Within r²SCAN, Pb2HgF6 in Immm, #71 (anion: F) is found to have a ΔE_hydrolysis (to HF) of 0.01 eV per H₂O.